Computed values

DFT (LDA) gives polar orthorhombic (Pca21) Hf0.5Zr0.5O2 with Gd on 6.25% of the cation sites, Si on 3.12% of the cation sites and compensating vacancies on 1.56% of the O sites (stress-free, one quasi-random Zr15Hf14Gd2SiO63 cell, single domain, axis 1 the long one and 3 along the polarization as counted from fluorite) (remark: not checked against measurements) a stress-form piezoelectric constant (e33) of -0.92 C/m², a stress-form piezoelectric constant (e31) of -0.49 C/m², a stress-form piezoelectric constant (e32) of -1.07 C/m², a stress-form piezoelectric constant (e15) of 0.14 C/m² and a stress-form piezoelectric constant (e24) of 0.83 C/m². hybrid DFT (HSE06) gives polar orthorhombic ZrO$_{2}$ (space group Pca2_1) with 6.25% of the cations replaced by Ca and 12.5% by Nb (mechanically free, single Zr$_{26}$Nb$_{4}$Ca$_{2}$O$_{64}$ SQS, monodomain, long axis as 1, polarization as 3, sign of P taken from the fluorite reference) (remark: not checked against measurements) a stress-form piezoelectric constant (e33) of -1.32 C/m², a stress-form piezoelectric constant (e31) of -2.62 C/m², a stress-form piezoelectric constant (e32) of -1.99 C/m², a stress-form piezoelectric constant (e15) of -0.31 C/m² and a stress-form piezoelectric constant (e24) of 0.90 C/m². r2SCAN+rVV10 predicts that polar orthorhombic (Pca21) ZrO$_{2}$ with Nd on 6.25% of the cation sites and compensating vacancies on 1.56% of the O sites (biaxially strained (-2%) (001) film, one Zr$_{30}$Nd$_{2}$O$_{63}$ special quasi-random supercell, monodomain state, direction 1 the long axis and direction 3 the polar axis, with P measured from fluorite) (remark: not checked against measurements) has a stress-form piezoelectric constant (e33) of -1.26 C/m², a stress-form piezoelectric constant (e31) of -0.89 C/m², a stress-form piezoelectric constant (e32) of -2.30 C/m², a stress-form piezoelectric constant (e15) of -0.03 C/m² and a stress-form piezoelectric constant (e24) of 0.84 C/m². DFT (LDA) predicts that Si-doped wurtzite Zn$_{0.67}$Mg$_{0.33}$O with Si on 4.17% of cation sites and charge-compensating vacancies on 4.17% of cation sites (cell and ions relaxed to zero stress, one Zn$_{28}$Mg$_{16}$Si$_{2}$O$_{48}$ SQS cell, single ferroelectric domain) (remark: not checked against measurements) has a stress-form piezoelectric constant (e33) of 1.51 C/m², a stress-form piezoelectric constant (e31) of -0.56 C/m², a stress-form piezoelectric constant (e15) of -0.45 C/m² and an effective piezoelectric stress coefficient e$_{31}$,f of a clamped film of -1.42 C/m².